Computed values

1. Y6Bi5Sb (yttrium bismuth antimonide) (space group C2/m): r²SCAN+rVV10 states at the Fermi level 0.12 per eV per atom
2. SrPd12B6 (strontium palladium boride) (space group R-3m): r2SCAN meta-GGA quadrupole coupling size (B) 0.676 MHz, highest NQR line (B) 0.343 MHz
3. intermetallic Ba2Ni5Zn12 (space group R-3m): r2SCAN meta-GGA reflectance (450 nm) 53 %, reflectance (550 nm) 54 %, reflectance (633 nm) 55 %, reflectance (650 nm) 55 %
4. intermetallic Y3Mg2AgAu3 (space group Amm2): r2SCAN meta-GGA mean Bader basin volume (Y) 16.6 Å³, mean Bader basin volume (Mg) 7.5 Å³, mean Bader basin volume (Ag) 24.2 Å³, mean Bader basin volume (Au) 37.0 Å³